Computed values

Sc3Rh2Sn (P4/mmm); DFT-r2SCAN; absorptive part of the interband relative permittivity at 0.5 eV: 36; absorptive part of the interband relative permittivity at 0.75 eV: 57; absorptive part of the interband relative permittivity at 1 eV: 47; absorptive part of the interband relative permittivity at 1.25 eV: 32; absorptive part of the interband relative permittivity at 1.5 eV: 22; absorptive part of the interband relative permittivity at 2 eV: 18